Simulation summary

crystal; space group; case; theory; result; lab value
FeAlO3; R-3; -; r²SCAN+U; bulk modulus B0 233 GPa; -
CaNiVO(PO4)2; Pnma; element: V; PBEsol+U+V; "average linear-response Hubbard U 6.55 eV; average metal–ligand intersite Hubbard V from linear response 1.30 eV; d-state share of the valence band edge calculated with PBEsol+U+V 4 %"; -
Sr5PbNb36O96; C2; -; r2SCAN; "ρ 5.13 g/cm³; energy relative to competing phases 16 meV/atom; cohesive energy of the solid 6.68 eV per atom"; -
Sc2MgAl5; P4/mmm; -; r2SCAN; "shear modulus of elasticity 73 GPa; E-modulus 169 GPa"; -
V3SiN; Cmcm; -; PBEsol; ΔEf -0.9 eV per atom; -
RbEr2Cu3Se5; Cmcm; -; r2SCAN; bulk modulus B0 52 GPa; -
B1 calcium monotelluride; -; -; r2SCAN; "ρ 4.28 g/cm³; energy relative to competing phases -1004 meV/atom; cohesive energy of the solid 4.10 eV per atom"; density = 4.33 g/cm³ (B1), cohesive energy = 662 kJ/mol, or 3.43 eV per atom (heats of formation)
Ga4GeAs2Te; I-42m; -; r²SCAN+rVV10; volume per atom 24 Å³/atom; -
SrCa3Ti4O12; Pm; neutral vacancy on the titanium sublattice (V(Ti)), Ti-rich conditions; r2SCAN; formation energy E_f 13.7 eV; -
Mg5ZnO6; C2/m; -; DD-RSH-CAM; calculated DD-RSH-CAM band gap 7.48 eV; -
cubic Laves phase YIr2(3 1 1) surface; -; -; BEEF-vdW, on RPBE's structures; "E_ads(O) from BEEF-vdW -2.03 eV; E_ads of CO (BEEF-vdW) -2.52 eV; ΔE_O* − ΔE_CO* (BEEF-vdW) 0.50 eV"; -
Sc2NpO6; P321; -; r2SCAN; "mean surface energy of the equilibrium morphology 1.051 J/m^2; elongation of the Wulff shape 1; Wadell sphericity of the Wulff polyhedron 0.93; formation energy of a 5 nm nanoparticle -3.357 eV per atom"; -